Simulation summary

Formula	Space group	Case	Functional	Remark	Activation energy for Ru-vacancy-mediated diffusion at equilibrium under Ru-rich conditions, referenced to the most stable site [eV]	Equilibrium Ea for Al-vacancy-assisted diffusion from the ground-state site, Ru-rich [eV]	Equilibrium Ea for Ru-vacancy-assisted diffusion from the ground-state site, Al-rich [eV]	Activation energy for Al-vacancy-mediated diffusion at equilibrium under Al-rich conditions, referenced to the most stable site [eV]
Ru2Al3	I4/mmm	dissolved Co, rich limits set by the pure elements or spontaneous vacancies, ignoring other compounds	PBEsol on r2SCAN geometries	the same calculation in r2SCAN missed its lab check; this route is in doubt	5.51	3.18	3.83	7.09